According to PBEsol, YTaGe [P4/nmm, no. 129] has a formation energy of -0.65 eV/atom. At the r2SCAN-L level, CsLi2TeBr [I4mm] shows a formation energy of -1.47 eV/atom.